Computed values

ReTe2 (rhenium ditelluride) (P-1), (001) face
functional: r²SCAN+rVV10
surface energy γ: 0.17 J m⁻²

InPb2Bi (P-6m2), (11-22) surface
functional: r²SCAN+rVV10
surface energy γ: 0.49 J m⁻²

NiMnO3 (Pnma), (111) surface
functional: r²SCAN+U
remark: perhaps lowered by a distortion
surface energy γ: 1.41 J m⁻²

CrMoSe2S2 (P-6m2), (10-13) face
functional: r²SCAN+rVV10
surface energy γ: 0.96 J m⁻²

CsSrAsSe4 (P2_12_12_1), (010) face
functional: r²SCAN+rVV10
surface energy γ: 0.30 J m⁻²

ordered BeSe0.5S0.5 (P-4m2), (100) face
functional: r²SCAN+rVV10
surface energy γ: 0.77 J m⁻²

AgAu2Ge2Si3P6 (I-42m), (101) face
functional: r²SCAN
remark: may be polar
surface energy γ: 0.97 J m⁻²

AlRe3O12 (aluminium perrhenate) (R3), (3-1-21) face
functional: r²SCAN
remark: perhaps lowered by a distortion
surface energy γ: 0.38 J m⁻²

FeAlO3 (R3c), (10-14) face
functional: r²SCAN+U
remark: may be polar
surface energy γ: 1.78 J m⁻²

Y5ZnSe4 (I4/m), (001) surface
functional: r²SCAN
surface energy γ: 0.70 J m⁻²

MgTe (magnesium telluride) (R-3m), (01-15) face
functional: r²SCAN
remark: may be polar
surface energy γ: 0.62 J m⁻²

CaAuSn (F-43m), (111) face
functional: r²SCAN
surface energy γ: 0.79 J m⁻²

LiMg4Cd2Ga (I4/mcm), (112) face
functional: r²SCAN
surface energy γ: 0.69 J m⁻²

GaSnAsO6 (P312), (11-22) surface
functional: r²SCAN
surface energy γ: 1.41 J m⁻²

hexagonal niobium disilicide, (10-11) face
functional: r²SCAN
surface energy γ: 1.94 J m⁻²

La2Pd15Au2 (R-3m), (10-11) surface
functional: r²SCAN
surface energy γ: 1.43 J m⁻²

LiCuPo (F-43m), (111) face
functional: r²SCAN
surface energy γ: 0.55 J m⁻²

TaBeB (C2/m), (20-1) face
functional: r²SCAN
surface energy γ: 3.45 J m⁻²

WSb6O12 (R-3), (10-10) face
functional: r²SCAN
surface energy γ: 0.11 J m⁻²

SrBi2O6 (P-31m), (2-1-12) face
functional: r²SCAN
remark: may be polar
surface energy γ: 0.85 J m⁻²

HgGeSe3 (P222_1), (210) face
functional: r²SCAN+rVV10
remark: perhaps lowered by a distortion
surface energy γ: 0.44 J m⁻²

P4O6Se (P2_1/c), (101) face
functional: r²SCAN+rVV10
surface energy γ: 0.17 J m⁻²

PtS2 (platinum(IV) sulfide) (R-3m), (0001) face
functional: r²SCAN+D4
surface energy γ: 0.15 J m⁻²

Ca6La6ScGa6Al6Hf6SbO48 (R-3), (11-20) surface
functional: r²SCAN
surface energy γ: 1.52 J m⁻²